DFT results

HSE06 hybrid DFT predicts that neutral copper at an interstitial site in SnGe14Si in R3m, no. 160 (48-site supercell, all Δμ = 0 relative to the elemental phases) has a formation energy of 1.77 eV.

r2SCAN meta-GGA predicts that a neutral gallium monovacancy (site 1 of 4) in CdGa5Al5O16 in Cm, no. 8 (27-site supercell, all Δμ = 0 relative to the elemental phases) has a formation energy of 9.19 eV.

DFT-LDA predicts that a neutral platinum monovacancy (site 2 of 4) in Sc2Pt9Zn in P4/mmm, no. 123 (24-site supercell, all Δμ = 0 relative to the elemental phases) (remark: doubtful: it includes the strain energy of another functional's geometry) has a formation energy of 2.40 eV.

PET-OMat-S (machine-learned potential) predicts that a neutral scandium monovacancy (next to 6 Br) in Sc7NiBr12 in R-3, no. 148 (40-site supercell, all Δμ = 0 relative to the elemental phases) has a formation energy of 0.65 eV.

PET-OMAD-S (machine-learned potential) predicts that neutral boron at an interstitial site in Mg5Pd4In4 in P-1, no. 2 (26-site supercell, all Δμ = 0 relative to the elemental phases) (remark: doubtful: it relaxed to a cell whose proportions differ from the given one's by over 8%) has a formation energy of 2.06 eV.

HSE06 hybrid DFT predicts that a neutral tantalum monovacancy in Bi3TaO7 in C2221, no. 20 (44-site supercell, all Δμ = 0 relative to the elemental phases) (remark: doubtful: it includes the strain energy of another functional's geometry) has a formation energy of 14.34 eV.

SevenNet-l3i5 (machine-learned potential) gives a neutral Zr vacancy in HfZr2Pt4Sb4 in I-42m (33-atom cell, from the pure elements) a formation energy of 2.98 eV.

r2SCAN+D3(BJ)-ATM predicts that a neutral sodium monovacancy in NaSr3TaO6 in R-3c, no. 167 (44-site supercell, all Δμ = 0 relative to the elemental phases) has a formation energy of 3.87 eV.

rev-vdW-DF2 predicts that a neutral Si vacancy (14-fold site) in TiTaNi2Si2 in Amm2 (24-atom cell, from the pure elements) (remark: doubtful: it includes the strain energy of another functional's geometry) has a formation energy of 1.97 eV.

r2SCAN meta-GGA predicts that a neutral copper monovacancy (9-fold site) in MgLaCu in P-62m, no. 189 (27-site supercell, all Δμ = 0 relative to the elemental phases) has a formation energy of 0.71 eV.

HSE06 hybrid DFT predicts that a neutral strontium monovacancy in SrNiH6 in R-3m, no. 166 (32-site supercell, all Δμ = 0 relative to the elemental phases) (remark: doubtful: it includes the strain energy of another functional's geometry) has a formation energy of 9.03 eV.

r2SCAN meta-GGA gives a neutral carbon monovacancy (site 3 of 6) in ZrTaC2 in P3m1, no. 156 (36-site supercell, all Δμ = 0 relative to the elemental phases) a formation energy of 0.79 eV.

SevenNet-l3i5 (machine-learned potential) gives neutral antisite manganese on the tungsten sublattice in WMnFeAl in F-43m, no. 216 (32-site supercell, all Δμ = 0 relative to the elemental phases) a formation energy of 0.55 eV.

r2SCAN meta-GGA gives a neutral silicon monovacancy in Hf4C2SiGe in P-6m2, no. 187 (32-site supercell, all Δμ = 0 relative to the elemental phases) (remark: doubtful) a formation energy of 2.03 eV.

SevenNet-0 (machine-learned potential) predicts that neutral helium at an interstitial site in ZrIn6 in Fm-3m, no. 225 (supercell size: 28 atoms, chemical potential limit: In-rich) has a formation energy of -0.06 eV.

HSE06 hybrid DFT predicts that a neutral native zinc interstitial in MgZn5S5Se in R3m, no. 160 (36-site supercell, all Δμ = 0 relative to the elemental phases) has a formation energy of 2.86 eV.

r2SCAN+SOC gives a neutral vanadium monovacancy (site 2 of 4) in V8GaC4 in P-1, no. 2 (26-site supercell, all Δμ = 0 relative to the elemental phases) (remark: doubtful: it includes the strain energy of another functional's geometry) a formation energy of 3.53 eV.

DFT (PBEsol) gives a neutral La-on-Ag antisite (16-fold site) in LaAg5 in F-43m (24-atom cell, La-rich) a formation energy of 0.45 eV.

r2SCAN meta-GGA predicts that neutral antisite carbon on the silicon sublattice (site 1 of 3) in Hf2WSi3C6 in P3m1, no. 156 (36-site supercell, all Δμ = 0 relative to the elemental phases) has a formation energy of 5.02 eV.

r2SCAN meta-GGA predicts that a neutral P vacancy (site 3 of 4) in Al7P4As2Sb in R3m (56-atom cell, from the pure elements) has a formation energy of 4.36 eV.

r2SCAN+D4 predicts that a neutral Cd vacancy in Cs2CdS2 in Ibam (50-atom cell, from the pure elements) has a formation energy of 4.01 eV.

DFT-LDA predicts that neutral antisite aluminum on the nickel sublattice (next to 8 Al, 1 Ni and 5 Rh) in RhNiAl2 in P4/mmm, no. 123 (24-site supercell, all Δμ = 0 relative to the elemental phases) (remark: doubtful: it includes the strain energy of another functional's geometry) has a formation energy of 1.42 eV.

PET-OMat-S (machine-learned potential) predicts that a neutral yttrium monovacancy in YRhPt in Imma, no. 74 (36-site supercell, all Δμ = 0 relative to the elemental phases) has a formation energy of 2.13 eV.

PBEsol+D3(BJ) predicts that a neutral rubidium monovacancy in RbPb2Br5 in I4/mcm, no. 140 (32-site supercell, all Δμ = 0 relative to the elemental phases) (remark: doubtful: it includes the strain energy of another functional's geometry) has a formation energy of 5.45 eV.